Computed values

When ordered AuGaPSb₀.₅As₀.₅ (P2, no. 3) is calculated with N12, the DOS within ~0.2 eV of EF is 0.324 states/eV per atom.

When CrF₆Sb (R3̄, no. 148) is calculated with PBEsol+U, the largest atomic spin magnetic moment is 2.902 μB.

We ran PBEsol on Zr3RhPd2Al3 (P-62m) and found that its DOS within ~0.2 eV of EF is 0.638 states/eV per atom, its isotropic shear modulus μ (Hill approximation) is 49.57 GPa, its Young's modulus (Voigt–Reuss–Hill average) is 134.0 GPa, its C11 is 223.4 GPa, its C12 is 102.0 GPa and its C13 is 138.2 GPa.

When Ge₂Ta (P6₂22, no. 180) is calculated with r2SCAN (remark: without LO-TO splitting), the highest optical phonon frequency at Γ is 251 cm^-1.